Computed values

formula & space group & system & theory & result & expt. \\
\hline
YAl2Si2 & P-3m1 & - & r²SCAN & product of λ and the phonons' mean square energy in r2SCAN, with any correction for spin-orbit coupling 225 meV²; logarithmic mean energy of the phonons that couple in r2SCAN, with any correction for spin-orbit coupling 21.3 meV & - \\
YAlO3 perovskite & - & - & r²SCAN & lattice thermal conductivity along a at 300 K by the Boltzmann equation in r2SCAN 9.97 W/(m K); lattice thermal conductivity along b at 300 K by the Boltzmann equation in r2SCAN 12.37 W/(m K); lattice thermal conductivity along c at 300 K by the Boltzmann equation in r2SCAN 11.72 W/(m K); free path beyond which half of the heat is carried at 300 K by the Boltzmann equation in r2SCAN 85.5 nm; mean lattice thermal conductivity with one isotope of each element at 300 K by the Boltzmann equation in r2SCAN 11.37 W/(m K); share of the heat-carrying phonons' scattering that is by four-phonon collisions at 300 K by the Boltzmann equation in r2SCAN 3.3 % & thermal conductivity 11 W/(m K) (orthorhombic) \\
hexagonal ZrO & P-62m & - & r²SCAN & density 6.92 g/cm³; energy above competing phases -42 meV/atom; cohesive energy 7.16 eV/atom; states at Fermi level 0.02 per eV per atom & - \\
BeAl2SiN4 & I-42m & - & PBEsol, with the gap widened to HSE06's & electronic permittivity with the gap widened to HSE06's 4.1; static permittivity with the gap widened to HSE06's 8.4 & - \\
La5B2N6 & C2/m & - & r²SCAN & resistivity at 300 K 56.6 μΩ cm & - \\
Fe4CoAl2 & R-3m & - & r²SCAN & density 6.68 g/cm³; energy above competing phases 54 meV/atom; cohesive energy 4.58 eV/atom; states at Fermi level 0.53 per eV per atom & - \\
La4Pt2Bi & Cmcm, orthorhombic & - & r2SCAN+rVV10 & width of the hyperbolic range of photon energy 0.00 eV; chroma C* 6; lightness L* 69.6; redness a* 5; yellowness b* 1; least plasma energy over polarisations 1.77 eV & - \\
InV2O5(110) surface & Cmcm, orthorhombic & - & r²SCAN & work function 4.11 eV & - \\
Y3FeGe3 & C2/m, monoclinic & - & r²SCAN & shear modulus 60 GPa; Young's modulus 145 GPa & - \\
BeCdSi2P4 & I-4, tetragonal & - & r2SCANh, of the electrons alone, at long wavelengths & birefringence 0.025; refractive index 2.977 & - \\
Ag2Ga2TeS3 & C2, monoclinic & temperature: 600, bands: hse06, carriers: holes, doping: 19 & strained cells' stresses (r2SCAN) & longitudinal modulus, as AMSET was given it 83 GPa & - \\
ZnMnIn4S8 & Cm, monoclinic & - & HSE & theoretical least direct gap 1.75 eV; theoretical band gap with spin-orbit coupling 1.65 eV & - \\